r2SCAN+rVV10 run on YCu5S4 (space group P2/m, No. 10) finished: calculated smallest direct band-gap energy E_g,dir = 1.35 eV